First-principles data

At the GGA-PBEsol level, the (10-11) surface of Mn3Ge2 (R-3m) (16.8 Å film) (remark: doubtful: the cells may be in different spin or electronic states, so their differences needn't come from the stated change) shows a magnetic moment of 0.13 μB per atom.
According to PET-OMAD-S (machine-learned potential), PdCu4 (I4/m) has a formation energy of -0.07 eV per atom.
According to HSE06, Mn-site Ni (Ni_Mn) in GdV4Mn3O12 (No. 204) (1 of 6 replaced) (remark: doubtful: the cell isn't fully relaxed) has a density of states within about 0.4 eV of the Fermi level of 0.153 states/eV per atom, a spin polarisation near the Fermi level of 99.97 %, a net spin moment of the cell of 49 μB and a largest spin moment on one atom of 7.015 μB.
At the r²SCAN+D4 level, a neutral Mg vacancy (V_Mg) in MgHgZn2Te4 (No. 156) (32 atoms/cell) (remark: doubtful) shows a net spin moment of the cell of 0.340 μB and a largest spin moment on one atom of 0.099 μB.
At the mTASK level, the (110) surface of In3As2Sb (Cmc21) (13.0 Å film) shows an electron affinity of 3.51 eV.
At the r²SCAN level, the MnNi3Zn2 (10-10) surface (No. 164) (3.5-Å-thick slab) shows a work function of 4.19 eV.
At the LDA level, Co-site Ni (Ni_Co) in ThCr2Si2-type LaCo2P2 (with 25% nickel) shows a density of states within about 0.4 eV of the Fermi level of 0.882 states/eV per atom.
At the HSE06 level, the triiron boride (010) surface (No. 62) (6.5-Å-thick slab) (remark: doubtful: it includes the strain energy of another functional's geometry) shows a surface energy of 2.42 J/m².
According to PET-MAD-S 1.6 (machine-learned potential), Hf2GeN (No. 194) has a volume of 15.4 Å³ per atom.
According to r²SCAN, Cr3Au5 (No. 65) (remark: not the ground state) has a magnetic moment of 1.61 μB per atom.
At the HSE06 level, a neutral Cl vacancy (V_Cl) in Cs2RuCl2Br4 (No. 139) (36 atoms/cell) shows a net spin moment of the cell of 7 μB and a largest spin moment on one atom of 1.389 μB.
According to rev-vdW-DF2, Sn2S3Se (Cm) has a calculated band gap of 0.90 eV.
At the r²SCAN+D3(BJ) level, a two-dimensional crystal of GeSeTe (No. 25) (1 layer thick) (remark: doubtful) shows a density of states within about 0.2 eV of the Fermi level of 0.237 states/eV per atom.
At the PET-OMAD-S+D3(BJ) (machine-learned potential) level, aluminum monosulfide (No. 12) shows a formation energy of -0.89 eV per atom.
At the r²SCAN+D3(BJ) level, the Rb2TcBr2I4 (110) surface (No. 12) (12.3-Å-thick slab) shows a work function of 5.39 eV.
At the r²SCAN level, Mg2GaAl3O8 (No. 160) shows an onset of strong absorption (10 per μm) of 5.750 eV, a reflectance at 589 nm of 7.434 %, a refractive index at 589 nm of 1.750, an extinction coefficient at 589 nm of 0.000, a refractive index at 193 nm of 1.926 and an extinction coefficient at 193 nm of 0.217.